{"compound": "ZnNi9O10", "space_group": "P-1", "system": "ion: O, by: vacancy, directions: 1", "method": "a learned potential (on structures that it relaxed and DFT didn't)", "activation energy for oxygen migration by the vacancy mechanism along the most favourable path, from a machine-learned interatomic potential [eV]": 3.04}
{"compound": "Mg3FeO4", "space_group": "C2/m", "system": "ion: O, by: vacancy, directions: 1", "method": "a learned potential (on structures that it relaxed and DFT didn't)", "activation energy for oxygen migration by the vacancy mechanism along the most favourable path, from a machine-learned interatomic potential [eV]": 2.40}
{"compound": "smirnite (Bi2O2(TeO3))", "system": "ion: O, by: vacancy, directions: 1", "method": "a learned potential (on structures that it relaxed and DFT didn't)", "activation energy for oxygen migration by the vacancy mechanism along the most favourable path, from a machine-learned interatomic potential [eV]": 0.36}